According to r2SCAN+rVV10, Rb2HfI6 in Fm-3m has an E_f of -1.4 eV atom⁻¹.
At the HSE06 level, orthorhombic K3Cu3Se2S in Pmmn shows a calculated Eg of 1.7 eV.
According to HSE (25% exact exchange in Si, 33% in Ge) defect energies in mass action, gallium-doped germanium grown at 600 °C with a dopant concentration of 10^20.11 cm⁻³ (remark: in holes, at the solubility limit) has a log₁₀(doping limit/cm⁻³) of 20.46.
According to r²SCAN, MoS2: monolayer MoS2 with 4 O added, structure 079e97 has an energy relative to the starting structure of -6.80 eV.
At the r2SCAN+rVV10 level, an orthorhombic Ba3PdO(100) slab in Pnma shows an electron work function of 2.5 eV.
According to HSE06, orthorhombic Na2ZnF4 in Pbca has a calculated Eg^dir of 6.81 eV.
At the r²SCAN level, rhombohedral PtGaAl in R-3m shows a calculated Eg of 0.0 eV.
At the PBEsol level, HfO2: polar orthorhombic HfO2 with 1 N, 1 Zr and 1 H added, and 1 Hf and 1 O removed, structure f69aa9 shows an energy relative to the starting structure of -0.34 eV.